| crystal | symmetry | case | functional | remark | work function [eV] |
|---|---|---|---|---|---|
| PdNb2S2Se4 | C2/m | sheet, 2 layers | r2SCAN-L | - | 5.33 |
| Ti2Rh6B(1 1 1) slab | #225 | thickness t = 18.0 Å | HISS | - | 5.14 |
| RhCu5 | Cmmm | (100) surface, 3.7 Å film | DFT-r2SCAN | - | 4.81 |
| TiNb2Ru3(1 1 0) slab | #123 | thickness t = 10.7 Å | MS0 | - | 4.40 |
| Ag3Zn3Ga2(0 1 0) slab | #12 | thickness t = 8.5 Å | DFT (LDA) | - | 4.12 |
| WCoGe(10-10) slab | #189 | thickness t = 20.7 Å | DFT (LDA) | - | 4.45 |
| Ti4PtZn | - | (101)-oriented film, thickness ≈ 9 Å, Mn substituted for the outermost Ti | DFT-r2SCAN | doubtful | 3.66 |
| Sc2Ru3Al(0 1 0) slab | #65 | thickness t = 13.1 Å | vdW-DF3-opt2 | - | 4.38 |
| magnesium silicide(10-10) slab | #189 | thickness t = 18.2 Å | mTASK | doubtful | 3.02 |
| Mg3La | - | (0001)-oriented film, thickness ≈ 8 Å, Ca substituted for the outermost La | DFT-PBEsol | - | 3.40 |
| Sc2RuAl3(10-10) slab | #194 | thickness t = 13.7 Å | DFT-HSE06 | - | 3.51 |
| Sc2RuSn | - | (110)-oriented film, film thickness ~9 Å, plane indexed on the ordered lattice, Fe replacing the outermost Ru atoms | DFT-PBEsol | - | 3.88 |